Computed values

compound; system; functional; remark; molecular adsorption energy (negative if bound) [eV]
methylated amorphous SiO2 with 2.8 Si-CH3/nm² and 1.4 OH/nm² (model of SiOCH); tris(dimethylamino)silane adsorbed, 1.45 nm² periodic slab model; rev-vdW-DF2//r2SCAN+rVV10; "not checked against measurements; one patch of a glass that a learned potential made; the slab may have a lower form"; -0.82
amorphous HfO2 film surface with an areal OH density of 6.7/nm²; "H2O adsorbed on a full inhibitor layer of butylphosphonic acid (bound by BuPO3H2 + OH* → PC4H10O3* + H2O; 3.3 per nm²), 1.19 nm² periodic slab model"; HSE06-D3(BJ)//r2SCAN+rVV10; "r2SCAN+rVV10 missed its lab check on layers' densities and losses; includes a rearrangement of the surface; one patch of a glass that a learned potential made"; -0.76